Simulation summary

CrCoB in Fmmm, (110) surface, 5.3 Å film
functional: PBEsol
surface energy per unit area: 3.4 J/m^2

Al₄As₂GaSb₃ in #119, (100) slab, 4.2 Å thick
functional: PBEsol
surface energy per unit area: 0.6 J/m^2

Fe₂LaSi in #160, (112̄0) slab, 7.8 Å thick
functional: r²SCAN
remark: doubtful: it includes the strain energy of another functional's geometry
surface energy per unit area: 1.5 J/m^2

Cl₂Cs₂F₂Pb in #139, (100) slab, 12.2 Å thick
functional: LDA
remark: doubtful: it includes the strain energy of another functional's geometry
surface energy per unit area: 0.3 J/m^2

Zr2PtSi2 in P4/mbm, (100) surface, 9.5 Å film
functional: LDA
remark: doubtful: it includes the strain energy of another functional's geometry
surface energy per unit area: 2.3 J/m^2

RbSnCl2I in P-1, (110) surface, 9.2 Å film
functional: MACE-MPA-0 (machine-learned potential)
surface energy per unit area: 0.1 J/m^2

BaPd2GeAs in I4/mmm, (100) surface, 6.6 Å film
functional: r²SCAN
surface energy per unit area: 1.0 J/m^2

CSnY₂ in #194, (112̄0) slab, 5.4 Å thick
functional: PBEsol
surface energy per unit area: 1.3 J/m^2

Co₃FeNi₃ in #160, (112̄0) slab, 4.9 Å thick
functional: MEAM (force field)
surface energy per unit area: 2.1 J/m^2

Ba2Y2Ge2O in I4/mmm, (100) surface, 9.3 Å film
functional: r²SCAN+D3(BJ)
remark: doubtful: it includes the strain energy of another functional's geometry
surface energy per unit area: 1.1 J/m^2

GaLa₅Se₄ in #87, (100) slab, 4.8 Å thick
functional: MACE-MPA-0 (machine-learned potential)
surface energy per unit area: 0.8 J/m^2

Ni₂SbSn in #187, (112̄0) slab, 5.9 Å thick
functional: PBEsol
surface energy per unit area: 1.3 J/m^2

CdHg2S3 in Imm2, (100) surface, 12.4 Å film
functional: PET-OMat-S (machine-learned potential)
surface energy per unit area: 0.2 J/m^2

CuHf₂Pd in #123, (110) slab, 9.2 Å thick
functional: PET-MAD-S 1.6 (machine-learned potential)
surface energy per unit area: 1.8 J/m^2

AlCuHfRh in #216, (110) slab, 6.6 Å thick
functional: MACE-MPA-0 (machine-learned potential)
surface energy per unit area: 1.5 J/m^2

Ca₃Mg₄ in #139, (101) slab, 11.1 Å thick
functional: WC
remark: doubtful: it includes the strain energy of another functional's geometry
surface energy per unit area: 0.8 J/m^2

Al₄ScY₅ in #123, (110) slab, 5.0 Å thick
functional: HSE12
remark: doubtful: it includes the strain energy of another functional's geometry
surface energy per unit area: 1.1 J/m^2

BaSrRhGe in R3m, (11-20) surface, 4.3 Å film
functional: PBEsol
surface energy per unit area: 0.6 J/m^2

GaTi₃ in #221, (111) slab, 9.2 Å thick
functional: HISS
remark: doubtful: it includes the strain energy of another functional's geometry
surface energy per unit area: 2.1 J/m^2

BrF₂K₃ in #71, (100) slab, 10.7 Å thick
functional: HSE06
surface energy per unit area: 0.3 J/m^2

Ca2Ga3Al in Cm, (010) surface, 6.7 Å film
functional: r²SCAN
surface energy per unit area: 0.9 J/m^2

HgInPSe in #160, (112̄0) slab, 6.3 Å thick
functional: PBEsol
surface energy per unit area: 0.5 J/m^2

HfNi₈ in #139, (100) slab, 7.6 Å thick
functional: PBEsol
surface energy per unit area: 2.7 J/m^2

Bi₂In₃La in #15, (001) slab, 4.6 Å thick
functional: PET-OMat-S (machine-learned potential)
surface energy per unit area: 0.4 J/m^2